## formation of Al(CH$_3$)$_2$* and CH$_3$* from Al(CH$_3$)$_3$* on molybdenum (321) precovered with (CH$_3$)$_3$CN at an areal density of 3.0 × 10¹⁴ cm⁻², slab area 1.67 × 10⁻¹⁴ cm² per cell
RPBE//rev-vdW-DF2 results
remark: the layer has a lower arrangement that the search missed; the layer rearranges into a higher form than its reference, and a lower one may exist; the search may have missed a lower arrangement of the layer; the clean surface's cell may differ in width; the clean surface's value is doubtful
E$_{TS}$(covered) − E$_{TS}$(clean), both relative to the gas phase: 2.61 eV